First-principles data

PBE0-D3(BJ)//ωB97X-D3(BJ) gives the gas-phase reaction of CrO₂Cl₂ with HN(CH₃)₂ giving CrO₂(N(CH₃)₂)Cl and HCl (remark: the same calculation in ωB97M-V missed its lab check on activation energies) an activation enthalpy at 298 K (from separated reactants, singlet path) of 19.2 kJ/mol. r²SCAN predicts that a complex of Zr replacing Si and interstitial Li in alpha-quartz silicon(IV) oxide (net spin 1 μB at charge 0 and 0 μB at charge -1) (remark: one vibration describes it poorly; such barriers missed their lab check, and real ones can be far lower) has a classical capture barrier from the configuration-coordinate curves (hole capture at charge -1) of 2.37 eV. r²SCAN predicts that a complex of W replacing Hf and interstitial H in monoclinic hafnium(IV) oxide (P2₁/c) (net spin 0 μB at charge +3 and 1 μB at charge +2) (remark: the pair isn't bound at some charges; such energies were too low in their lab check) has a vertical emission energy if radiative (electron capture at charge +3) of 1.69 eV and a vertical photoionization energy (electron release from charge +2) of 3.38 eV. TASK on r²SCAN geometries predicts that F-43m GaAs containing 6.9×10²⁰ cm⁻³ of Zr_Ga defects (3.12% of Ga sites) (periodic array of neutral dopants, at the undoped r2SCAN lattice, no spin-orbit coupling) (remark: not checked against measurements) has a mean energy of the minority-spin Zr d level in the conduction band (above the valence band edge) of 2.49 eV, a bottom of the minority-spin Zr d level in the conduction band (above the valence band edge) of 2.28 eV, a top of the minority-spin Zr d level in the conduction band (above the valence band edge) of 2.86 eV, a filling of the minority-spin Zr d level in the conduction band of 0.0 % and a share on Zr of the minority-spin Zr d level in the conduction band of 44 %. r²SCAN predicts that an O atom (bonded to 1 In and 2 Ga at 1.84 to 2.11 Å) in amorphous In-Ga-Zn oxide (In:Ga:Zn = 3:2:1) (defect-free, quenched sample 3) (remark: such values missed their lab check; a learned potential made the glass) has a quadrupole coupling C_Q of ¹⁷O of 4.95 MHz and a field-gradient asymmetry η of 0.53. optB88-vdW//rev-vdW-DF2 gives the CH₃CH* fragmentation step giving CH₃* + CH* on an Ir(100) slab (remark: the same calculation in rev-vdW-DF2 missed its lab check) an activation barrier from the adsorbed reactant of 1.22 eV. r²SCAN+rVV10//rev-vdW-DF2 gives the fragmentation of adsorbed Si₃H₈ into adsorbed SiH₃SiHSiH₃ and one hydrogen adatom on the Si-terminated (112) face of tetragonal WSi₂ with silicon predeposited at an areal density of 9.6 atoms/nm² (1.24 nm² cell) (remark: the same calculation in rev-vdW-DF2 missed its lab check on clean surfaces' barriers; the surface itself rearranges) a reverse activation barrier from the separately adsorbed products of 1.62 eV. optB88-vdW//rev-vdW-DF2 predicts that the CC(CF₃)O adsorbate on Rh(100) (remark: the same calculation in rev-vdW-DF2 missed its lab check) has a formation energy (against CH4(g), H2O(g), HF(g) and H2(g)) of 4.89 eV. r²SCAN+rVV10 predicts that the reaction N(surface) + H2O(g) + 1/2 H2(g) → O(surface) + NH3(g) on initially bare ZrN(100) after replacing 1.2 N per nm² with O (0.84 nm² cell) (remark: not checked against measurements) has a mean reaction energy (from zero up to this coverage) of -0.38 eV. LAK ΔSCF on r²SCAN geometries predicts that an O atom (bonded to 3 Hf at 2.06 to 2.36 Å and 1 Ti at 2.26 Å; 3.9 Å from the defect's centre; 3.1 Å into the monoclinic HfO2(001) from the electrode's outer plane) at Cl on C's site (0.8 Å into the electrode from the electrode's outer plane) in a stack of Ti₃AlC(001)/monoclinic HfO₂(001)/Ti₃AlC(001) (remark: atoms' shifts narrowly missed their lab check; one small model of the interface; includes a wider rearrangement of the stack; the stack's own moments are left out; the shift's zero is unsure by a few tenths of an eV) has a core-level O 1s binding-energy shift (relative to the mean line 3 to 5.5 Å from the metal in the monoclinic HfO2(001) without the defect) of -0.15 eV. r²SCAN gives a lattice W atom given an initial recoil energy in tungsten(IV) selenide (WSe₂) (2H polytype, bonded to 6 Se, 150-atom cell at 0 K, at r2SCAN+rVV10's lattice, kicked along [0.69 0.31 -1 -0.51], 31° from pointing at a bonded neighbour, on a line that passes 1.3 Å from the Se atom 2.2 Å ahead, one trajectory after a recoil of 27.1 eV) (remark: not checked against measurements) an energy stored in the relaxed damage of 9.30 eV. rev-vdW-DF2 predicts that adsorbed SiH₃SiHSiH₃ on Si-terminated Mo₃Si(110) carrying 14.8 pre-adsorbed F per nm² (1.35 nm² cell) (remark: the surface itself rearranges; the layer rearranges into a lower form than its reference; may include a further rebuilding of the surface) has a shortest bond from adsorbate Si to surface Si of 2.57 Å, a shortest bond from adsorbate Si to surface Mo of 2.74 Å, a shortest bond from adsorbate H to surface Mo of 1.94 Å, a longest Si-H bond length within the adsorbate of 1.57 Å and a longest Si-Si bond length within the adsorbate of 2.39 Å. rev-vdW-DF2 gives atomic N adsorbed on Mo(110) precovered with 2.3 acac per nm² (1.75 nm² cell, acac: acetylacetonate) (remark: this method missed its lab check on clean surfaces; the layer has a lower arrangement that the search missed) a formation energy (against NH3(g) and H2(g)) of -0.91 eV. LAK on r²SCAN geometries predicts that an O atom (neighbours Ga at 1.80 Å (which has 4 O), Ga at 1.86 Å (4 O), Zn at 2.05 Å (5 O); 3.01 Å from the defect) at an O vacancy (charge 0; the missing O was bonded to 1 In and 2 Ga; nearest metals Ga at 1.8 Å, In at 1.8 Å, Ga at 2.8 Å, Ga at 3.3 Å and Zn at 3.3 Å) in amorphous In-Ga-Zn oxide (In:Ga:Zn = 1:3:2) (remark: such values missed their lab check; a learned potential made the glass) has a quadrupole coupling C_Q of ¹⁷O of -3.99 MHz and a field-gradient asymmetry η of 0.79. r²SCAN gives rhombohedral InGaZnO₄ (R3m) with Ta substituting for 11.1% of the Ga (1.4×10²¹ dopants per cm³) (crystal with Ga and Zn in separate layers, periodic array of neutral dopants, at the undoped r2SCAN lattice, site symmetry m, no spin-orbit coupling) (remark: not checked against measurements; another form is close in energy, and other methods may prefer it) a mean energy of the second-lowest Ta d level in the conduction band (above the valence band edge) of 4.31 eV, a bottom of the second-lowest Ta d level in the conduction band (above the valence band edge) of 3.98 eV, a top of the second-lowest Ta d level in the conduction band (above the valence band edge) of 4.70 eV, a filling of the second-lowest Ta d level in the conduction band of 0.0 % and a share on Ta of the second-lowest Ta d level in the conduction band of 58 %. GGA-PBEsol gives interstitial Ag in tetragonal rutile tin(IV) oxide (in the lowest form on its migration path) (remark: the supercell may bias an open shell's anisotropy; not checked against measurements) a lowest principal value of the elastic dipole (positive if it expands the crystal) (charge +2, Fermi level at the valence band top) of 12.2 eV, a middle principal value of the elastic dipole (positive if it expands the crystal) (charge +2, Fermi level at the valence band top) of 15.3 eV and a highest principal value of the elastic dipole (positive if it expands the crystal) (charge +2, Fermi level at the valence band top) of 20.4 eV.